DFT results

α-gallium(III) nitride, Ga-site K, charge 0, spin 1, about Cs symmetry, nucleus: Ga with 4 N at 1.93 to 1.94 Å, 1.94 Å from the atom with the most spin, mean of 2 alike by HSE06 hybrid DFT (remark: the isotropic part lacks core polarization) -> ⁶⁹Ga principal hyperfine coupling constant (smallest in magnitude) -45.8 MHz, intermediate-magnitude principal value of the ⁶⁹Ga hyperfine tensor -46.5 MHz, gallium-69 hyperfine parameter along the principal axis of strongest coupling -47.7 MHz